LuYTa2O8 (space group P2) | N12 | hole eff. mass (directional harmonic avg.): 2.098 m_0